Computed values

- RbSnF3 (R-3): rev-vdW-DF2 net magnetization 0.0 Bohr magnetons per atom